Simulation summary

Task: estimate the PET-MAD-S 1.6 (machine-learned potential) result for TaSi3C4 (P3m1, No. 156).
Answer: elastic modulus C44 96.46 GPa, Poisson's ratio (Hill) 0.235, polycrystalline P-wave velocity 8.225 km/s, transverse acoustic velocity v_T in polycrystalline form 4.843 km/s and Θ_D (elastic) 712.5 K

Task: estimate the PW91 result for RuPtNi2Ge4 (Pm, No. 6) (under biaxial strain of +2.4% in the (001) plane).
Answer: density of electronic states g(E) within roughly 0.2 eV on either side of the Fermi level 0.336 states/eV per atom